AgBiCoF6 (#163) by r2SCAN+U -> volume 15 Å^3/atom
Pd5PtZn6 (#71) by DFT (r2SCAN) -> bare plasma frequency ωpl 6.60 eV, rms Fermi velocity ⟨v_F²⟩^(1/2) 9.15 ×10⁵ m/s, product of electrical resistivity ρ and carrier mean free path λ 10.9 ×10⁻¹⁶ Ω m², minimum plasma energy ħω_p 5.36 eV, ωp,max 7.20 eV, resistivity–mean free path product along the best axis 8.73 ×10⁻¹⁶ Ω m²
FrTaCl6 (#15) by hybrid DFT (HSE06) -> calculated bandgap energy 4.0 eV
Zr2Zn3In (#69) by DFT (r2SCAN) -> N(EF) 0.45 per eV per atom
Na2TlInS4 (#10) by DFT (r2SCAN) -> electron occupation of the 3p subshell per sulfur atom 4.8, occupied S 3p band centre relative to the VBM -1.64 eV
LiBaLaSe3 (#63) by r2SCAN+rVV10 -> ΔE_hull 0.0 meV/atom, cohesion energy 4.84 eV/atom, calculated density 5.05 g/cm3
YAu3Zn9 (#12) by DFT (r2SCAN) -> L* value 83, a* 6, b* 9, CIELAB chroma 11
Ti5MoPd4 (#123) by DFT (r2SCAN) -> ρλ figure of merit along the worst transport axis 18.7 ×10⁻¹⁶ Ω m²
ternary skutterudite Rh2Ge3S3 by r2SCAN + SOC -> valence-band spin splitting Δv 0.00 meV, spin-splitting parameter α of the valence band 0.00 eV Å, conduction-band spin splitting Δc 0.00 meV, linear spin-splitting coefficient of the conduction band 0.00 eV Å
Fe2SeS (P4mm) by r2SCAN+rVV10 -> bulk modulus divided by modulus of rigidity 1.49, longitudinal acoustic velocity 3.52 km s⁻¹, shear sound velocity 2.09 km s⁻¹, mean sound velocity vm 2.32 km s⁻¹, Debye temperature TD 256 K, κL,min 0.59 W/mK
Ti2MoSn (#123) by DFT (r2SCAN) -> bare plasma frequency ωpl 3.34 eV, rms Fermi velocity ⟨v_F²⟩^(1/2) 3.60 ×10⁵ m/s, product of electrical resistivity ρ and carrier mean free path λ 17.6 ×10⁻¹⁶ Ω m², minimum plasma energy ħω_p 3.17 eV, ωp,max 3.65 eV, resistivity–mean free path product along the best axis 14.2 ×10⁻¹⁶ Ω m²
CaPtZn (P-62m) by DFT (r2SCAN) -> electron occupation of the 5d subshell per platinum atom 9.5, centroid of the occupied Pt 5d PDOS (EF = 0) -3.13 eV, electron occupation of the 3d subshell per zinc atom 10, centroid of the occupied Zn 3d PDOS (EF = 0) -7.27 eV
CuFeTeO6 (#102) by r2SCAN+U shifted to the HSE06 gap -> no(589 nm) 2.88, refractive index along the c axis at 589 nm 3.42
MgTiN2 (#166) by DFT (r2SCAN) -> shear modulus μ 170 GPa, Young's modulus 405 GPa, Poisson's ratio (μ) 0.19, calculated density 4.26 g/cm3, incompressibility K 217 GPa, elastic anisotropy index Aᵁ 0.24
Ca2Pd4AuSn3 (#115) by DFT (r2SCAN) -> width of the hyperbolic region 0.00 eV, mean ε2 over 800–2500 nm (interband only, no Drude term) 36
Y2CoRhAl (#44) by DFT (r2SCAN) -> C11 154 GPa, C12 81.8 GPa, C13 80.9 GPa, C22 137 GPa, C23 43.4 GPa, C33 152 GPa
Sr2CuTaS5 (#36) by DFT (r2SCAN) -> mean Bader atomic volume of strontium 18.2 Å³, mean Bader atomic volume of copper 12.8 Å³, mean Bader atomic volume of tantalum 12.5 Å³, mean Bader atomic volume of sulfur 26.8 Å³
CaLa3Rh (#221) by DFT (r2SCAN) -> reflectivity for light of wavelength 450 nm 50 %, reflectivity for light of wavelength 550 nm 52 %, reflectivity for light of wavelength 633 nm 55 %, reflectivity for light of wavelength 650 nm 56 %
LaRu2AsP (#107) by DFT (r2SCAN) -> shear modulus μ 63.4 GPa, Young's modulus 161 GPa, Poisson's ratio (μ) 0.27, calculated density 8.07 g/cm3, incompressibility K 105 GPa, elastic anisotropy index Aᵁ 1.4
Sn21O6(OH)14Cl16 (R32) by DFT (r2SCAN) -> ΔHf -1.2 eV/atom
Bi11Sb (Cm) by r2SCAN+rVV10 -> C44 16.9 GPa, C55 16.9 GPa, C66 25.7 GPa, C15 -10.1 GPa, C25 10.5 GPa, C35 0.0 GPa
V2O3(SeO3)2 (#14) by DFT (r2SCAN) -> dE_g/dP -43.4 meV/GPa, calculated hydrostatic deformation potential of the gap (dE_g/dlnV) 1.65 eV, calculated slope of the minimum direct gap vs. ln(V/V0) 1.65 eV, incompressibility K 37.9 GPa
Ba2HgThS5 (#36) by r2SCAN+rVV10 -> nearest-neighbour bond length d(Hg–S) 2.44 Å, nearest-neighbour bond length d(Th–S) 2.71 Å, nearest-neighbour bond length d(Ba–S) 3.10 Å
Eu2Pt3Si5 (#72) by r2SCAN+U -> TCW -34 K
Y2ZrIr2 (#71) by DFT (r2SCAN) -> reflectivity for light of wavelength 450 nm 51 %, reflectivity for light of wavelength 550 nm 53 %, reflectivity for light of wavelength 633 nm 55 %, reflectivity for light of wavelength 650 nm 55 %
GdRuCu (Imma) by DFT (r2SCAN) -> ε′(633 nm) -1.4, ε2 at 633 nm 27
Hf5Fe6Al (#71) by DFT (r2SCAN) -> interband part of Im ε(ω) at a photon energy of 0.5 eV 12, interband part of Im ε(ω) at a photon energy of 0.75 eV 12, interband part of Im ε(ω) at a photon energy of 1 eV 14, interband part of Im ε(ω) at a photon energy of 1.25 eV 23, interband part of Im ε(ω) at a photon energy of 1.5 eV 24, interband part of Im ε(ω) at a photon energy of 2 eV 22
Ho2YbSe4 (#62) by hybrid DFT (HSE06) (remark: 4f levels left out) -> calculated bandgap energy 1.0 eV
Ta2Ni3Ga (#194) by DFT (r2SCAN) -> electron occupation of the 5d subshell per tantalum atom 4.1, centroid of the occupied Ta 5d PDOS (EF = 0) -2.47 eV, electron occupation of the 3d subshell per nickel atom 8.8, centroid of the occupied Ni 3d PDOS (EF = 0) -2.42 eV, electron occupation of the 4s subshell per gallium atom 1.2, centroid of the occupied Ga 4s PDOS (EF = 0) -7.86 eV
CsSi3O6(OH) (#19) by DFT (r2SCAN) -> mean Bader atomic volume of cesium 38.3 Å³, mean Bader atomic volume of hydrogen 1.2 Å³, mean Bader atomic volume of silicon 2.8 Å³, mean Bader atomic volume of oxygen 18.5 Å³
Sr5Cr2N7 (#2) by DFT (r2SCAN) -> nearest-neighbour bond length d(Cr–N) 1.71 Å, nearest-neighbour bond length d(Sr–N) 2.55 Å
MnPuO4(OH)2 (#8) by DFT (r2SCAN) -> DOS effective mass md* of the conduction band 3.0 m_e, conduction band effective density of states Nc at 300 K 1.3e+20 per cm³, splitting between the lowest CB and the next like-spin CB 0.35 eV, energy separation to the opposite-spin conduction band minimum 0.88 eV, hole mass 1.6 m_e, m*_DOS,h 2.5 m_e